With DFT-r2SCAN, we obtain for an O atom (bonded to 2 Ga and 1 Zn; 3.63 Å from the defect) at interstitial H (charge -1; as a hydroxyl; nearest metals Ga at 2.5 Å, Ga at 2.7 Å, In at 2.8 Å, Ga at 3.2 Å and Zn at 3.2 Å) in a-InGaZnO4 (remark: not checked against measurements; a learned potential made the glass; it may ionize in a larger cell; metals trap two of the electrons, and in HSE06 such forms are almost never as stable as charge +1; includes a lasting rearrangement of the glass; without the cell's charged background, about 0.2 eV higher per unit of positive charge; with the core hole its sign may differ) an initial-state O 1s binding energy relative to the average for oxygen in the defect-free film of 0.78 eV and an initial-state O 1s core-level binding energy shift relative to the same atom in the defect-free structure of 0.09 eV.
With DFT-r2SCAN, we obtain for an O atom (bonded to 3 In; 3.70 Å from the defect) at an O vacancy (charge 0; the missing O was bonded to 3 In; nearest metals In at 1.9 Å, In at 2.4 Å, In at 3.1 Å, In at 3.7 Å and In at 3.8 Å) in a-In2O3 (remark: not checked against measurements; a learned potential made the glass; the structure isn't a minimum in HSE06; it may ionize in a larger cell; includes a lasting rearrangement of the glass; with the core hole its sign may differ) an initial-state O 1s binding energy relative to the average for oxygen in the defect-free film of 0.53 eV and an initial-state O 1s core-level binding energy shift relative to the same atom in the defect-free structure of -0.24 eV.
With DFT-r2SCAN, we obtain for an O atom (bonded to 2 In and 2 Zn; 2.54 Å from the defect) at an O vacancy holding one H (charge -1; as H on metal; the missing O was bonded to 1 In, 1 Ga and 1 Zn; nearest metals Ga at 1.4 Å, In at 1.8 Å, Zn at 2.2 Å, In at 3.2 Å and Zn at 3.3 Å) in amorphous In-Ga-Zn-O (In:Ga:Zn = 4:2:3) (remark: not checked against measurements; a learned potential made the glass; it may ionize in a larger cell; metals trap two of the electrons, and in HSE06 such forms are almost never as stable as charge +1; without the cell's charged background, about 0.2 eV higher per unit of positive charge; with the core hole its sign may differ) an initial-state O 1s binding energy relative to the average for oxygen in the defect-free film of -0.06 eV and an initial-state O 1s core-level binding energy shift relative to the same atom in the defect-free structure of -0.11 eV.
Calculations on an O atom (bonded to 3 In and 1 Zn; 2.77 Å from the defect) at interstitial H (charge +1; as a hydroxyl; nearest metals In at 2.6 Å, In at 2.8 Å, In at 2.8 Å, In at 3.0 Å and Ga at 3.1 Å) in amorphous In-Ga-Zn-O (In:Ga:Zn = 2:1:1) with DFT-r2SCAN (remark: not checked against measurements; a learned potential made the glass; without the cell's charged background, about 0.2 eV higher per unit of positive charge; with the core hole its sign may differ) yield an initial-state O 1s binding energy relative to the average for oxygen in the defect-free film of -0.14 eV and an initial-state O 1s core-level binding energy shift relative to the same atom in the defect-free structure of 0.21 eV.